Q: What does r²SCAN+rVV10 give for amorphous Al52Mg25P23 oxide (remark: a learned potential made the glass)?
A: The mass density (ρ) is 2.918 g/cm^3, the modulus of elasticity is 109 GPa, the average number of nearest neighbors per cation is 4.51, the mean bond length is 1.813 Å and the formation energy is -2.97 eV atom⁻¹.